DFT results

We ran revPBE on YNiAl (P-62m, no. 189) and found that its density of states within about 0.4 eV of the Fermi level is 0.746 states/eV per atom.
When a S_{As} center in Rb2Zn3GeAs4 (C222, no. 21) (12.5% S) is calculated with PBE+D3(BJ), the density of states within about 0.4 eV of the Fermi level is 0.158 states/eV per atom.
We ran DFT (r2SCAN) on a Zn_{Co} center in alpha-cobalt (P6_3/mmc, no. 194) (4.17% Zn) and found that its density of states within about 0.4 eV of the Fermi level is 0.774 states/eV per atom, its spin polarisation near the Fermi level is -68.14 %, its net spin moment of the cell is 39.86 μB and its largest spin moment on one atom is 1.880 μB.
When VTaNbC3 (P3m1, no. 156) is calculated with DFT (PBEsol), the density of states within about 0.4 eV of the Fermi level is 0.427 states/eV per atom.
When rutile vanadium dioxide is calculated with DFT-LDA, the density of states within about 0.4 eV of the Fermi level is 0.727 states/eV per atom.
When Pt2SSe3 (P3m1, no. 156) is calculated with TPSS, the density of states within about 0.4 eV of the Fermi level is 0.222 states/eV per atom.
When a Sr_{Ba} center in hexagonal barium cobaltite (25% Sr) is calculated with DFT (r2SCAN) (remark: doubtful: the cells may differ in a second way, such as a distortion that only some of them made, so their differences needn't come from the stated change), the density of states within about 0.4 eV of the Fermi level is 0.350 states/eV per atom.
When AlBP2 (C2/m, no. 12) is calculated with revPBE+D3(BJ), the density of states within about 0.4 eV of the Fermi level is 0.081 states/eV per atom.